Simulation summary

compound  symmetry  method  result
Ba2ZnAsP  Pmmn  r2SCAN+rVV10 shifted to the HSE06 gap  refractive index at long wavelengths 3.04; electronic permittivity 9.23; refractive index at 589 nm 3.57; birefringence at long wavelengths 0.380; birefringence at 589 nm 0.349; onset of direct absorption at 1 per μm 1.11 eV
VS2 (vanadium disulfide)  #166  r2SCAN+rVV10  colour CIELAB (L*) 71; colour CIELAB (a*) -1; colour CIELAB (b*) 15; colour CIELAB (C*) 15
Ge1 Mg2 Te4  #62  r2SCAN+rVV10 shifted to the HSE06 gap  refractive index at 589 nm (along a) 3.30; refractive index at 589 nm (along b) 3.20; refractive index at 589 nm (along c) 3.82
Pt2 Rh3 V3  #47  r2SCAN+SOC  magnetic anisotropy constant 1.14 MJ/m³; magnetic anisotropy energy 0.26 meV per magnetic atom